First-principles data

EI fragmentation ICl + e⁻ → Cl⁺ + I + 2e⁻ in the gas phase by PBE0-D3(BJ)//ωB97X-D3(BJ) (remark: not checked against measurements) -> thermochemical threshold energy at 0 K 15.10 eV
gas-phase ligand-exchange reaction Al(C₂H₅)₃ + Si₂H₆ → AlH(C₂H₅)₂ + CH₃CH₂SiH₂SiH₃ by CCSD(T)//ωB97X-D3(BJ) (remark: not checked against measurements) -> reaction enthalpy at 298 K -1.9 kJ/mol
La-doped HfO₂/SiO₂/Si(001), O atom (bonded to 2 Si at 1.61 to 1.62 Å with an angle of 130°; 1.3 Å into the amorphous SiO2 from the SiO2/HfO2 interface nearest the channel's upper face) in a stack by HSE06 hybrid DFT (remark: one small model of the interface) -> intrinsic-atomic-orbital (IAO) charge of O (ground state) -0.90 e
near-interfacial V_O defect containing 2 added H atoms, a-Al₂O₃ on a-InGaZn₄O₇, 0.2 Å from interface 2 on the amorphous InGaZn₄O₇ side by r2SCAN meta-GGA (remark: one site in one model; a metastable level in HSE06; includes a wider rearrangement of the stack; the same calculation in HSE06 missed its lab check) -> transition level above valence band of amorphous InGaZn4O7 (+1/0) 1.28 eV
amorphous mixed oxide of indium, gallium and zinc in the atomic proportions 5:1:6, Zn atom (bonded to 4 O at 1.95 to 2.00 Å), quenched sample no. 4, free of defects by r2SCAN with semicore states (remark: such values missed their lab check; a learned potential made the glass) -> quadrupole coupling C_Q of ⁶⁷Zn 22.5 MHz
monoclinic (P21/c) HfO2 with Al on 3.12% of the cation sites and Ta on 3.12% of the cation sites, stress-free, one quasi-random Hf30AlTaO64 cell by r2SCAN+rVV10 -> mean Bader charge of Al 2.60 e, mean Bader charge of Hf 2.72 e, mean Bader charge of Ta 3.03 e, mean Bader charge of O -1.36 e
Ga-Zn-O in the amorphous phase (Ga:Zn at. ratio 5:1), O atom (bonded to 2 Ga and 1 Zn; 2.33 Å from the defect) at interstitial H (charge -1; as a hydroxyl; nearest metals Ga at 2.3 Å, Zn at 2.4 Å, Ga at 2.5 Å, Ga at 2.6 Å and Ga at 2.7 Å) by HSE06 on r2SCAN geometries (remark: such values missed their lab check; a learned potential made the glass; metals trap two of the electrons, and in HSE06 such forms are almost never as stable as charge +1; includes a lasting rearrangement of the glass) -> quadrupole coupling C_Q of ¹⁷O 6.14 MHz
first intermediate in the aqueous cleavage of the Si-F bond of Si(OSiH3)2(OH)-F (a cluster model of fluorinated SiO2) by water, 3 further explicit waters, in pure water, associative path; at this point: adduct by ωB97M-V/SMD//B3LYP-D4 -> Si-F Wiberg bond order (bond to the leaving group) 0.49, intrinsic atomic orbital charge on the central Si 1.92 e, intrinsic atomic orbital charge on the leaving F -0.63 e